First-principles data

r2SCAN+D4+SOC predicts that Mg2InBi(100) (space group Pmmn, orthorhombic) (thickness t = 8.0 Å) (remark: doubtful) has a density of states within about 0.2 eV of the Fermi level of 0.395 states/eV per atom.
DFT (LDA) predicts that In3Te(110) (space group Pnma, orthorhombic) (thickness t = 8.8 Å) (remark: doubtful) has a density of states within about 0.2 eV of the Fermi level of 0.248 states/eV per atom.